[LDA on r2SCAN+rVV10 geometries] bulk layered hexagonal (P63/mmc) AlN (remark: not checked against measurements): energy relative to bulk wurtzite (P63mc) = 177.8 meV per cation